DFT results

crystal, space group, case, theory, remark, result
orthorhombic Ta2VRu5(100) surface, "Pbam, no. 55", t_film = 13.3 Å, HSE06, -, workfunction 4.03 eV
TiCu2, P6/mmm, -, PBEsol, -, formation energy -0.13 eV per atom
monoclinic Sn5Ge2Si5, "Pm, no. 6", "Pb_Sn (next to 1 Ge and 3 Sn), 1 in every 10 substituted", HSE06, doubtful: it includes the strain energy of another functional's geometry, substitution energy E_sub 0.59 eV
trigonal TiMo2RuN4, "P-3m1, no. 164", "F_N (next to 3 Mo and 3 Ru), 1 in every 16 substituted", SG4, -, DOS within ~0.4 eV of EF 0.542 states/eV per atom
cubic MnRuNiGa, "F-43m, no. 216", -, OFR2, -, magnetic moment 1.01 μB per atom
trigonal Sr3ScTa2O9, "P-3m1, no. 164", "Ba_Sr (site 2 of 2), 1 in every 6 substituted", HSE12s, -, DOS within ~0.4 eV of EF 0.178 states/eV per atom
cubic ZrAuGa(110) surface, "F-43m, no. 216", t_film = 4.4 Å, HSE06, -, calculated Eg (direct) 0.323 eV
ScFe2SnO6, R3, "neutral Fe-on-Sc antisite, 40-atom cell, from the pure elements", HSE06, doubtful: it includes the strain energy of another functional's geometry, E_form 5.23 eV
orthorhombic BaPd5Au7, "Imm2, no. 44", "Pt_Pd (next to 7 Au and 3 Pd), 20% Pt-doped", HSE06, -, DOS within ~0.4 eV of EF 0.326 states/eV per atom
orthorhombic Si2CN4, "Aea2, no. 41", "Ir_Si, 1 in every 8 substituted", PBEsol, doubtful: it relaxed to a cell whose proportions differ from the given one's by over 8%, net magnetic moment of the simulation cell (spin only) 1 Bohr magnetons; largest local spin magnetic moment μ_spin 0.352 Bohr magnetons
monoclinic Zn6SeTe5, "Pm, no. 6", "V_Zn^× (site 2 of 6), 24-atom host supercell", r²SCAN+SOC, -, calculated width of the largest electronic gap close to EF 1.377 eV; calculated E_LUMO − E_HOMO 0.000 eV
PtSbSe, P213, "Bi substituting for Sb, 1 in 16", vdW-DF3-opt2, -, DOS within ~0.4 eV of EF 0.411 states/eV per atom
tetragonal Y5NiAu4(110) surface, "P4/mmm, no. 123", t_film = 5.0 Å, HSE06, -, calculated Eg 0.00 eV
monoclinic Sc4Ni6Sn3Ge, "Pm, no. 6", -, MACE-MPA-0 (machine-learned potential), -, VRH shear modulus G 51.17 GPa; Hill-averaged Young's modulus 133.9 GPa; maximum zone-centre vibrational frequency of the computational cell 259.4 1/cm; energy relative to the composition-weighted average of Sc2Ni3Sn2 and Sc2Ni3Ge2 in their R3m forms 12.69 meV/atom; Hill-averaged Poisson ratio 0.308; longitudinal sound speed in the polycrystalline material 5.182 km/s
orthorhombic V2Mo2Ge3Si5, "Amm2, no. 38", "Fe_V (next to 3 Ge and 7 Si), 1 in every 6 substituted", MS-PBEl, doubtful: it includes the strain energy of another functional's geometry, substitution energy E_sub 1.00 eV
zinc-blende InAs, -, "V_In^×, 32-atom host supercell", LDA, doubtful, net magnetic moment of the simulation cell (spin only) 0.458 Bohr magnetons; largest local spin magnetic moment μ_spin 0.031 Bohr magnetons